First-principles data

F/Si(100)-(2×1) (two F per dimer, one on each atom), one impact of a neutral 25 eV Cl atom, normal incidence aimed 1.31 Å from one Si and 0.63 Å from another, these lying 2.5 Å and 3.9 Å below the top respectively, slab at 0 K, host's highest atom as depth zero with negative values above it | r2SCAN molecular dynamics (remark: one trajectory, not a mean) | projectile depth after 33.2 fs -0.20 Å | projectile depth after 38.6 fs 0.43 Å | projectile depth after 62.6 fs 2.52 Å | projectile depth after 125.6 fs 3.50 Å | projectile depth after 237.1 fs 4.06 Å | projectile depth after 343.9 fs 1.94 Å